First-principles data

Sr$_7$Ba$_2$ (No. 162) by r2SCAN → closest Sr–Sr contact distance 4.33 Å, closest Ba–Ba contact distance 4.36 Å, Ba–Sr nearest-neighbor distance 4.36 Å